Computed values

Within DD-PBE0 on HSE06 geometries, the complex formed by a gallium atom occupying an aluminum lattice site and an aluminum vacancy in alpha-Al2O3 (space group R-3c) (charge -2, spin 1/2, about C1 symmetry, nucleus: Al with 6 O at 1.83 to 2.00 Å, 2.0 Å from the atom with the most spin) is found to have an e²qQ/h of ²⁷Al of 5.27 MHz and a local spin population from Voronoi analysis of -0.006 electrons.
Within PBEsol on HSE06 geometries, Hf on Al's site next to Hf on Al's site in wurtzite AlN (space group P63mc) (charge 0, spin 1, about Cs symmetry, nucleus: Al with 4 N at 1.84 to 1.90 Å, 3.19 Å from the atom with the most spin, mean of 2 alike) (remark: the ground state is unsure) is found to have an e²qQ/h of ²⁷Al of 2.77 MHz and a local spin population from Voronoi analysis of 0.013 electrons.
The complex formed by an aluminum atom occupying a zirconium lattice site and a tantalum atom occupying a hafnium lattice site in HfZrO4 (space group Pc) (polar orthorhombic phase, Hf and Zr in alternate (001) planes, charge +1, spin 1/2, about C1 symmetry, nucleus: Al with 6 O at 1.92 to 1.98 Å, part of the defect, 1.96 Å from the atom with the most spin) was studied in HSE06 (remark: a lower, rearranged state exists), where its e²qQ/h of ²⁷Al equals 3.21 MHz, its asymmetry parameter of the electric-field-gradient (EFG) tensor equals 0.46, its local spin population from Voronoi analysis equals -0.009 electrons, its spin-up minus spin-down s occupation in the atom's PAW sphere equals -0.003 electrons, its spin-up minus spin-down p occupation in the atom's PAW sphere equals -0.004 electrons and its d-orbital spin population in the atom's PAW sphere equals -0.001 electrons.
Within DD-PBE0 on HSE06 geometries, the complex formed by an aluminum atom occupying a magnesium lattice site and a boron atom occupying a magnesium lattice site in MgO (charge +1, spin 1/2, about Cs symmetry, nucleus: Al with 6 O at 1.91 to 2.07 Å, part of the defect, 3.5 Å from the atom with the most spin) (remark: the sign means little, as η is near 1) is found to have an e²qQ/h of ²⁷Al of -2.34 MHz.
Within DD-PBE0 on HSE06 geometries, Al on La's site next to a vacancy of O in hexagonal La2O3 (space group P-3m1) (charge -1, spin 1/2, on the O site with 4 La at a mean 2.39 Å, about Cs symmetry, nucleus: Al with 3 O at 1.84 to 1.86 Å, part of the defect, 3.93 Å from the atom with the most spin) is found to have an e²qQ/h of ²⁷Al of 8.32 MHz and a local spin population from Voronoi analysis of 0.003 electrons.